Calculated properties

[r2SCAN] W segregant at the coincidence interface between Rh(111) and β-Si₃N₄(0001), Γ = 1/1.56 atoms/nm², 25:3 interface supercell, twisted by 30°, Si₃N₄ lattice strained 2% and 2% (remark: not checked against measurements; an idealized interface, with no sites tried inside the Si3N4; the host has moments that may be an artifact; may not be fully relaxed; includes a transfer of charge that parted faces wouldn't have): free-surface segregation energy, solute on the Si₃N₄ fracture surface, referenced to a substitutional site in bulk rhodium (negative if bound) = 3.37 eV
[transition-state theory on rev-vdW-DF2//r2SCAN+rVV10] clean tungsten (110) surface, (tert-butylimido)tris(dimethylamido)tantalum adsorbed, A = 1.13 nm², P = 10 Pa (remark: this method missed its lab check on desorption): log10 θ_mol,eq (fractional, non-reactive) at 250 °C = 0.0
[CCSD(T)//ωB97X-D3(BJ)] gaseous PbS, name: lead monosulfide (remark: not checked against measurements): VIE = 9.19 eV, adiabatic ionization energy (AIE) = 8.87 eV, vertical electron affinity EA_v = 0.90 eV, adiabatic electron affinity E_ea = 1.06 eV, VDE (anion) = 1.07 eV
[r2SCAN+rVV10 with HSE06 band edges] As₂Se₃ (arsenic triselenide) in C2/m, In substitutional on As, 4i Wyckoff site, 6 Se neighbours, mean distance 2.68 Å (remark: a further charge may be stable; this method missed its lab check): sole stable charge state = 0.00 e
[HSE06 on r2SCAN+rVV10 geometries] Si-doped monoclinic ZrO₂ (P21/c) with 3.12% of cation sites doped and uncompensated O vacancies on 1.56% of O sites, fully relaxed Zr₃₁SiO₆₃ supercell, one special quasi-random structure (remark: not checked against measurements): energy of the highest filled state with respect to the polar Pca2_1 phase's, with the anions as the alignment reference = -0.20 eV, conduction-band offset relative to the polar Pca21 phase (anion-aligned) = -0.22 eV
[r2SCAN] fluorite calcium fluoride, H substitutional on F: nearest-neighbour H–F distance, charge state +2 = 1.13 angstrom, Δr(H) from the lattice site, q = +2 = 1.46 angstrom, nearest-neighbour H–Ca distance, charge state -2 = 2.40 angstrom, Δr(H) from the lattice site, q = -2 = 2.14 angstrom
[B3LYP-D4/C-PCM with no outer waters] [FeCl₄]²⁻ anion in water, tetrahedral, quintet: zero-point energy = 8.7 kJ/mol, harmonic symmetric stretching wavenumber ν_s(Fe–ligand) = 247 cm⁻¹, Fe coordination number = 4
[rev-vdW-DF2] a 2-atom Sb cluster on bare α-Al2O3(0001), unreacted with the surface (remark: the same calculation in r2SCAN+rVV10 missed its lab check; the heaped form may be barely stable, or a saddle; the flat form isn't level): energy of the heaped or upright form less the flat-lying form = 0.84 eV